First-principles data

HfPt2Ag (space group P4/mmm)
functional: PET-OMat-S (machine-learned potential)
lowest optical phonon frequency at Γ (imaginary shown as negative): 93.01 cm-1

B3 aluminum antimonide, -1% uniaxial strain along [110]
functional: GGA-PBEsol
lowest optical phonon frequency at Γ (imaginary shown as negative): 311.8 cm-1
average lattice thermal conductivity at 300 K: 42.51 W m⁻¹ K⁻¹
mean κ_lat of the monoisotopic crystal at T = 300 K: 43.45 W m⁻¹ K⁻¹
experimental value: AlSb (F-43m): thermal conductivity 60 W/(m K) (298 K, undoped)

Mn2IrIn (space group F-43m)
functional: GGA-PBEsol
remark: not the ground state
lowest optical phonon frequency at Γ (imaginary shown as negative): 126.6 cm-1

trinickel boride (Ni3B) (space group R-3c)
functional: HSE
lowest optical phonon frequency at Γ (imaginary shown as negative): 106.7 cm-1

Ag2PAsO6 (space group P-1)
functional: GGA-PBEsol
lowest optical phonon frequency at Γ (imaginary shown as negative): 34.13 cm-1

tungsten triselenide (WSe3) (space group Pm-3m), +0.8% biaxial strain in the (001) plane
functional: PET-OMAD-S (machine-learned potential)
lowest optical phonon frequency at Γ (imaginary shown as negative): -46.56 cm-1

MgHfIrZn (space group F-43m), on the lattice of MgTiIrZn
functional: GGA-PBEsol
lowest optical phonon frequency at Γ (imaginary shown as negative): 131.7 cm-1
electron-phonon interaction constant lambda: 0.484
300 K electron mean free path: 4.255 nm

Heusler FeCo2Ge, +1.6% uniaxial strain along [111], other dimensions held
functional: r²SCAN
lowest optical phonon frequency at Γ (imaginary shown as negative): 200.8 cm-1